F_O in a stack of (010)-oriented m-HfO2 between (001)-oriented TiN electrodes with an O excess of 7.5 nm⁻², 7.4 Å from the electrode's outer plane at interface 1, in the monoclinic HfO2, at a site bonded to 3 Hf, 9.4×10¹³ per cm²
functional: LAK
remark: one site in one model
defect charge state in electronic equilibrium with the electrode: 1 e
defect-induced gain in Bader electrons of the electrode: 0.37
Bader charge on F: -0.82 e

N_O in a stack of (010)-oriented m-ZrO2 between (001)-oriented TiN electrodes with an O excess of 5.5 nm⁻², 10.0 Å from the electrode's outer plane at interface 1, in the monoclinic ZrO2, at a site bonded to 3 Zr, 9.2×10¹³ per cm²
functional: DFT (r2SCAN)
remark: one site in one model
defect charge state in electronic equilibrium with the electrode: -1 e
defect-induced gain in Bader electrons of the electrode: -0.34
Bader charge on N: -1.61 e
nearest-neighbour distance of the N atom (N–Zr): 1.99 Å

H-for-O substitution in the Mo(110)/a-Al2O3/Mo(110) stack (excess O: 6.2 nm⁻²), 9.1 Å from the electrode's outer plane at interface 1, in the amorphous Al2O3, at a site bonded to 3 Al, 8.9×10¹³ per cm²
functional: hybrid DFT (HSE06)
remark: one site in one model
defect charge state in electronic equilibrium with the electrode: 1 e
defect-induced gain in Bader electrons of the electrode: 0.48
nearest-neighbour distance of the H atom (H–Al): 1.62 Å
Bader charge on H: -0.77 e

O vacancy in an orthorhombic-phase Hf0.5Zr0.5O2 stack with TiN(111) top and bottom electrodes and an additional 5.6 O atoms/nm², 7.1 Å from the electrode's outer plane at interface 1, in the orthorhombic Hf0.5Zr0.5O2, at a site bonded to 2 Hf + 1 Zr, 6.3×10¹³ per cm²
functional: DFT (r2SCAN)
remark: one site in one model; the oxide holds a little charge at the Fermi level; another charge is nearly as low
defect charge state in electronic equilibrium with the electrode: 0.00 e